When ZnRuBa₂O₆ (space group Fm3̄m, No. 225) (+2% uniaxial deformation along [111], cell otherwise fixed) is calculated with DFT (PBEsol) (remark: not the ground state), the density of states within about 0.2 eV of the Fermi level is 0.518 states/eV per atom, the spin polarisation near the Fermi level is 88.48 %, the largest spin moment on one atom is 1.034 μB, the energy relative to the unstrained cell is 3.756 meV/atom and the uniaxial stress, positive in tension is 4.574 GPa.
We ran r2SCAN meta-GGA on PdK₂O₂ (space group Immm, No. 71) and found that its mean electronic relative permittivity is 4.029 and its long-wavelength refractive index (mean over directions) is 2.007.
We ran r2SCAN meta-GGA on Tl2PtCl6 (space group Fm-3m) and found that its mean electronic relative permittivity is 4.065, its long-wavelength refractive index (mean over directions) is 2.016 and its birefringence (extraordinary less ordinary index) is 0.000.
When P₄Te₃ (space group R3̄m, No. 166) (1.5 GPa) is calculated with rVV10, the density of states within about 0.2 eV of the Fermi level is 0.130 states/eV per atom.